Computed values

Within r2SCAN, tin tantalum sulfide (SnTaS<sub>2</sub>) (#194) is found to have a lowest unscreened intraband plasma energy over electric-field directions of 2.40 eV and a first (lowest) plasmon energy of 19.54 eV.
alpha-PbO2-type manganese difluoride was studied in r2SCAN+SOC, where its orbital magnetic moment of manganese with spins along c equals 0.002 Bohr magnetons and its orbital magnetic moment of manganese with spins along the b axis equals 0.002 Bohr magnetons.
Within r2SCAN+SOC, intermetallic FeNi<sub>3</sub>Pt<sub>12</sub> (#123) is found to have a MCA constant of -1.46 MJ/m³ and an E<sub>MCA</sub> of -0.52 meV per magnetic atom.
intermetallic Cr<sub>2</sub>RuIr<sub>9</sub> (#123) was studied in r2SCAN+SOC, where its MCA constant equals 0.37 MJ/m³ and its E<sub>MCA</sub> equals 0.19 meV per magnetic atom.